First-principles data

| crystal | case | method | remark | C_Q (e²qQ/h) of ⁷¹Ga [MHz] | electric-field-gradient (EFG) asymmetry η |
|---|---|---|---|---|---|
| amorphous InGaZnO4 of low density (5.53 g/cm³) | Ga atom (bonded to 4 O at 1.79 to 1.93 Å), defect-free, quenched sample 5 | r2SCAN meta-GGA | such values missed their lab check; a learned potential made the glass | 25.7 | 0.80 |